[PBE0-D3(BJ)] gas-phase reaction GaMe3 + H2O → GaMe2(OH) + CH4 (remark: not checked against measurements): enthalpy of reaction at 298 K = -80.7 kJ mol⁻¹, ΔS_rxn at 298 K and 1 bar = -6 J/(mol K)
[CCSD(T)//PBE0-D3(BJ)] the gas-phase reaction Ir(acac)(CO)2 → Ir(acac)(CO) + CO, acac: acetylacetonate (remark: not checked against measurements): enthalpy of reaction at 298 K = 284.5 kJ mol⁻¹
[rev-vdW-DF2//PBE0-D3(BJ)] gas-phase reaction TaI5 → TaI4 + I (remark: not checked against measurements): enthalpy of reaction at 298 K = 204.8 kJ mol⁻¹
[ωB97M-V//PBE0-D3(BJ)] gas-phase reaction Zn(OiPr)2 → ZnH(OiPr) + Me2CO (remark: not checked against measurements): enthalpy of reaction at 298 K = 65.7 kJ mol⁻¹, reaction Gibbs free energy at 298 K and 1 bar = 12 kJ mol⁻¹, reaction Gibbs free energy at 500 K and 1 bar = -27 kJ mol⁻¹, reaction Gibbs free energy at 700 K and 1 bar = -66 kJ mol⁻¹
[ωB97M-V//PBE0-D3(BJ)] gas-phase reaction Zr(tBu)Cl3 → ZrHCl3 + Me2C=CH2 (remark: not checked against measurements): enthalpy of reaction at 298 K = 116.5 kJ mol⁻¹, reaction Gibbs free energy at 298 K and 1 bar = 67 kJ mol⁻¹, reaction Gibbs free energy at 500 K and 1 bar = 31 kJ mol⁻¹, reaction Gibbs free energy at 700 K and 1 bar = -5 kJ mol⁻¹
[r²SCAN-D4//PBE0-D3(BJ)] gas-phase reaction Ge(nBu)Cl3 → GeHCl3 + C4H8, C4H8: 1-butene (remark: not checked against measurements): enthalpy of reaction at 298 K = 137.0 kJ mol⁻¹
[CCSD(T)//PBE0-D3(BJ)] gas-phase reaction Ir(allyl)(CO)2 + NH3 → Ir(NH2)(CO)2 + propene (remark: not checked against measurements): enthalpy of reaction at 298 K = 74.1 kJ mol⁻¹
[ωB97M-V//PBE0-D3(BJ)] the gas-phase reaction RhCp(chd) + NH3 → Rh(NH2)(chd) + CpH, chd: 1,3-cyclohexadiene (remark: not checked against measurements): enthalpy of reaction at 298 K = 205.4 kJ mol⁻¹, reaction Gibbs free energy at 298 K and 1 bar = 195 kJ mol⁻¹, reaction Gibbs free energy at 500 K and 1 bar = 187 kJ mol⁻¹, reaction Gibbs free energy at 700 K and 1 bar = 179 kJ mol⁻¹